formula & case & functional & remark & result \\
\hline
thermal ALD of Rh on Rh(111) from Rh(C2H4)2(acac), then Si2H6 & doses: 10 Pa for 2 s then 100 Pa for 10 s, with 5 s purges, acac: acetylacetonate & a mean-field microkinetic model on optB88-vdW//rev-vdW-DF2 (worse than guessing on published processes) & this model missed its lab check; the model has no sink for the precursor's carbon, so any that stays limits growth; saturation is unsure, as dense layers rebuild the surface; no growth of Rh, with solid Si favoured; that may be false, as this functional puts deposition too far uphill & net growth per cycle (GPC) of Rh at 400 °C 0.017 atoms/nm² \\
RhSi growth on the Si-terminated (011) surface of MnP-type RhSi (lattice parameters b < a < c) by thermal ALD with Rh(CH2CHCH2)3 first and Si2H6 second & doses: 10 Pa for 2 s then 100 Pa for 10 s, with 5 s purges & a mean-field microkinetic model on RPBE//rev-vdW-DF2 (worse than guessing on published processes) & this model missed its lab check; growth from the precursor alone may be false; the precursor already loosens a ligand as it lands; the model has no sink for the precursor's carbon, so any that stays limits growth; self-limited growth & net growth per cycle (GPC) of Rh at 300 °C 0.39 atoms/nm²; net growth per cycle (GPC) of Si at 300 °C 0.52 atoms/nm² \\